{"formula": "(101)-oriented Ta6MoIr surface", "sg": "I4/mmm, tetragonal", "case": "terminated by half a plane of Ir, with Ta beneath", "xc": "r²SCAN", "Ir surface-atom displacement along the outward normal, referenced to the slab center [Å]": -0.33}
{"formula": "C", "sg": "Fd-3m", "case": "P on C's site next to Si on C's site", "xc": "r²SCAN", "remark": "the host may rearrange around P_C–Si_C(-3)", "metastable (-2/-3) level relative to the valence band maximum [eV]": 4.32}
{"formula": "BeTe0.246Se0.754", "sg": "F-43m", "case": "random alloy", "xc": "r²SCAN", "volume per atom [Å³ per atom]": 18.5}
{"formula": "(110)-oriented spinel Y2MgSe4 surface", "case": "terminated by half a plane of YSe2, with YMgSe2 beneath", "xc": "r²SCAN+rVV10", "occupied surface-state level above the bulk VBM [eV]": 0.63, "mean of the two principal surface stresses (tension positive) [N/m]": -0.2}
{"formula": "HZO (HfZrO4)", "sg": "Pc, monoclinic", "case": "V_Zr–W_Hf, alloy in an ordered configuration", "xc": "r²SCAN", "remark": "some electrons of W_Hf–v_Zr(-7) may be the host's own; W_Hf–v_Zr(-7) may not be converged; some electrons of W_Hf(-3) may be the host's own; v_Zr can rearrange into a lower defect; a level of W_Hf–v_Zr may be missing", "association energy (> 0 is attractive) for W_Hf[-3] + V_Zr[-4] -> (W_Hf-V_Zr)[-7] [eV]": -1.12}
{"formula": "Be2SnGeP4", "sg": "I-4, tetragonal", "case": "Mn_Sn", "xc": "r²SCAN with HSE06 band edges", "number of unpaired spins in charge state +1": 2, "number of unpaired spins in charge state 0": 3, "number of unpaired spins in charge state -1": 4, "number of unpaired spins in charge state -2": 5}
{"formula": "C40 CrSi2", "sg": "P6222", "case": "(10-10) surface, ending in half a plane of Si over Cr, from the bulk band edges", "xc": "HSE", "EA [eV]": 3.25}
{"formula": "(100)-oriented spinel trinickel tetrasulfide surface", "case": "Ni-terminated, with Ni2S4 beneath and, on the other side, Ni2S4-terminated, with Ni beneath", "xc": "r²SCAN", "average surface energy of the two slab faces [J m⁻²]": 0.64, "mean tensile surface stress averaged over in-plane directions [N/m]": 0.7}
{"formula": "Cd4BeS5", "sg": "I-4, tetragonal", "case": "V_Cd", "xc": "r²SCAN with HSE06 band edges", "remark": "further charges may be stable", "number of unpaired spins in charge state +4": 0.00, "number of unpaired spins in charge state +2": 0.00, "number of unpaired spins in charge state 0": 0.00, "number of unpaired spins in charge state -1": 1, "number of unpaired spins in charge state -2": 0.00}
{"formula": "AuGaS2", "sg": "Cc, monoclinic", "case": "V_Au, in the growth limit that most favours this defect", "xc": "r²SCAN with HSE06 band edges", "midgap formation energy [eV]": -0.21}
{"formula": "Cu2ZnSiS4", "sg": "Pmn21", "case": "Tm on Cu's site", "xc": "r²SCAN with HSE06 band edges", "remark": "4f levels left out", "(+2/0) level relative to the valence band maximum [eV]": 1.59, "(+2/0) level's depth below the conduction band minimum [eV]": 1.08, "(0/-2) level relative to the valence band maximum [eV]": 2.54, "(0/-2) level's depth below the conduction band minimum [eV]": 0.13}
{"formula": "AlB2-type TaB2", "sg": "P6/mmm", "case": "(10-10) surface, ending in half a plane of Ta over B", "xc": "r²SCAN", "mean of the two principal surface stresses (tension positive) [N/m]": 3.8}
{"formula": "(0001)-oriented Bi2In2Se5 surface", "sg": "P-3m1, trigonal", "case": "Se-terminated, with Bi beneath", "xc": "r²SCAN+rVV10", "γ_surf [J m⁻²]": 0.15}
{"formula": "guanajuatite (bismuth selenide)", "case": "Pb_Bi, 4c site at fractional coordinates (0.01, 0.25, 0.17), growth optimized for forming this defect", "xc": "r²SCAN+rVV10 with HSE06 band edges", "formation energy at the VBM for charge state +1 [eV]": 0.28, "formation energy at the VBM for charge state 0 [eV]": 1.04, "formation energy at the VBM for charge state -1 [eV]": 1.10}
{"formula": "(100)-oriented L12 NbIr3 surface", "case": "NbIr-terminated, with 2 Ir beneath and, on the other side, terminated by 2 Ir, with NbIr beneath", "xc": "r²SCAN", "average surface energy of the two slab faces [J m⁻²]": 3.41, "mean tensile surface stress averaged over in-plane directions [N/m]": 3.4}
{"formula": "(51-2)-oriented La3Si3Cl2 surface", "sg": "C2/m, monoclinic", "case": "SiCl-terminated, with La2Si2Cl beneath", "xc": "r²SCAN+rVV10", "γ_surf [J m⁻²]": 0.92}